[DFT-r2SCAN] Ag2 Be1 S4 Si1 [I-4, no. 82]: G-modulus = 23 GPa, modulus of elasticity in tension = 64 GPa
[DFT-r2SCAN] Co2 Mn1 Sn3 [Cmmm, no. 65]: maximum on-site magnetic moment = 3.32 Bohr magnetons, μ_0M_s = 0.00 T, abs((N_↑ − N_↓)/(N_↑ + N_↓)) at EF = 0.00 %, FM stabilisation energy against the most favourable competing order = -10 meV per magnetic atom
[DFT-r2SCAN] Ge5Te6 [P-31c]: density = 5.44 g cm⁻³, signed distance to the hull of all other phases (positive above) = 53 meV per atom, cohesive energy of the solid = 3.01 eV/atom
[DFT-r2SCAN] (331) Cr2 W1 surface [Fd-3m, no. 227], NM calculation: surface energy σ = 3.55 J/m²
[r2SCAN+rVV10] Ge1 Si1 Te3 [P21/c, no. 14]: density = 5.15 g cm⁻³, signed distance to the hull of all other phases (positive above) = 59 meV per atom, cohesive energy of the solid = 3.30 eV/atom
[r2SCAN+rVV10] Ag2 Cd3 Cl8 [R-3m, no. 166]: magnetic moment per atom = 0.00 Bohr magnetons per atom
[the study of doping limits (r2SCAN, against HSE06's band edges)] orthorhombic Ca2Si [Pnma, no. 62]: n-type pinning energy below the CBM = -0.69 eV, p-type Fermi-level pinning energy above the valence-band maximum = -0.34 eV, lesser of the p-type doping limit above EV and the n-type doping limit below EC = -0.69 eV
[HSE06 (on a learned potential's structures, which DFT didn't relax again where its forces were small, with any size correction from that potential's own relaxations, and in HSE06's lattice)] Fe1 La1 O6 Te1 [P312, no. 149], ion: Cu, by: interstitial, directions: 1: HSE06 migration barrier of interstitial Cu along the lowest-energy path = 0.239 eV
[r2SCAN+rVV10] Bi1 Ca1 Se4 Y1 [Pnma, no. 62]: heat of formation = -1.59 eV/atom
[r2SCAN+rVV10] KTlGeTe5 [I4/mcm]: G-modulus = 12 GPa, modulus of elasticity in tension = 32 GPa
[DFT-PBEsol] CeIr2 [Fd-3m]: B0 = 218 GPa
[DFT-HSE06] GaAsO4 [Cmmm]: calculated band gap Eg = 2.82 eV
[r2SCAN+rVV10] (110) Bi1 Er1 O3 surface [Ibca, no. 73], against: water (remark: 4f levels left out): IE (semilocal DFT) = 4.75 eV, semilocal electron affinity χ = E_vac − EC = 2.16 eV
[RPA on RPBE's orbitals, for r2SCAN's lowest face] RuIn2 [Fm-3m]: γ_RPA = 1.12 J/m²
[an independent-particle absorption spectrum (r2SCAN+U, shifted to HSE06's gap)] Al1 Fe1 O5 P1 [P21/c, no. 14], gap: HSE06, wavelength: 589, thickness: 500: calculated offset of the absorption edge above Eg = 0.60 eV, n(589 nm) = 1.63, Δn at 589 nm = 0.026
[DFT-HSE06] Ba17 Cr12 Pb1 S36 [C2, no. 5]: volume per atom = 23.6 Å³ per atom